Computed values

At the PBEsol level, Al2In2PAsSb2 (Amm2, orthorhombic) shows a volume of 27.7 Å³ per atom.

At the r2SCAN level, a neutral Co-on-vanadium antisite defect (Co_V) (next to 10 Co and 2 V) in V3Co13 (Amm2, orthorhombic) (32-atom cell, V-rich) (remark: doubtful) shows a defect formation energy of -0.35 eV.

According to AM05, Ga2Mg3Bi3 (Fmmm, orthorhombic) (remark: doubtful: it includes the strain energy of another functional's geometry) has an energy of mixing from GaBi3 and GaMg3 in the Pm-3m structure of -64.44 meV/atom.

At the HISS level, the (010) surface of KGeF2Cl (P21/m) (11.7 Å film) shows an electron affinity of 1.92 eV.

At the HSE06 level, Sn2BO3Br (P321, trigonal) shows a computed band gap of 3.35 eV.

According to HSE06, V5Pd (C2/m, monoclinic) has a computed band gap of 0.00 eV.

At the LDA level, USbS(100) surface (P4/nmm, tetragonal) (6.0 Å film) shows a net moment of 0.73 μB per atom.

According to HSE06, Na3LaCl6(11-20) surface (R-3, rhombohedral) (10.5 Å film) has a surface energy of 0.26 J/m².

At the SevenNet-0 (machine-learned potential) level, FeCoPt (Imm2, orthorhombic) shows a lowest optical phonon at the zone centre (negative if imaginary) of 115.3 cm⁻¹.

According to r2SCAN, a neutral Pd vacancy defect (Vac_Pd) in Ba2Pd6AlB (C2/m, monoclinic) (30-atom cell, from the pure elements) has a defect formation energy of 1.36 eV.

According to HISS, Pt5Al(100) surface (C2/m, monoclinic) (17.2 Å film) (remark: doubtful: it includes the strain energy of another functional's geometry) has a surface energy of 1.72 J/m².

According to PBEsol, CsRb2Cr3Se6 (Cm) (remark: doubtful) has a hole mass (harmonic mean over directions) of 1.711 m_e.